Task: estimate the HISS+SOC result for a (001) film of Sc3Ga2N5 (about 8 Å thick ({110} on the underlying cubic axes)).
Answer: electron affinity 2.03 eV

Q: What does SOGGA give for the (010) surface of Cd5Se3Te2 (R3m) (6.6 Å film)?
A: The electron affinity is 3.99 eV.

Task: estimate the DFT-HSE06 result for a Ga2PSb(010) slab (Cm, #8) (6.1-Å-thick slab).
Answer: electron affinity 4.63 eV

Task: estimate the DFT (LDA) result for a Pb4SSe3(010) slab (C2/m, #12) (4.3-Å-thick slab).
Answer: electron affinity 3.57 eV

Q: What does optB88-vdW give for a MgZnSe2(010) slab (Pna21, #33) (8.2-Å-thick slab)?
A: The electron affinity is 3.64 eV.

Q: What does DFT (LDA) give for a sheet of InGa2Te3 (C2/m) (2 layers)?
A: The electron affinity is 4.07 eV.

Task: estimate the r²SCAN+D3(BJ) result for O_F (site 2 of 6) in a sheet of ZnBi2F12 (2.78% O-doped).
Answer: electron affinity 8.21 eV

Q: What does vdW-DF-cx give for a nanosheet of SnAu2F8 (P-1, #2) (1L)?
A: The electron affinity is 7.29 eV.